Computed values

We ran HISS on P on the Ga site (P_{Ga}) in GaP (N↑ − N↓ equivalent to 0 μB at q = 0 and 1 μB at q = -1) (remark: such values missed their lab check) and found that its vertical photoionization energy (electron release from charge -1) is 0.64 eV and its vertical emission energy if radiative (hole capture at charge -1) is 1.91 eV.